[Boltzmann equation in r²SCAN] GeO2 in No. 61, temperature: 500: isotropic average of the lattice thermal conductivity tensor at 500 K (Boltzmann transport, r2SCAN meta-GGA) = 11.96 W/(m·K), worst-direction phonon thermal conductivity kph at 500 K (Boltzmann transport, r2SCAN) = 11.57 W/(m·K), r2SCAN Boltzmann-transport lattice thermal conductivity anisotropy (highest/lowest direction) at 500 K = 1.05, mean ratio of phonon line width to phonon frequency at 500 K (DFT-BTE, r2SCAN) = 1.92 %, coherence fraction κC/(κP + κC) at 500 K from r2SCAN BTE calculations = 6.92 %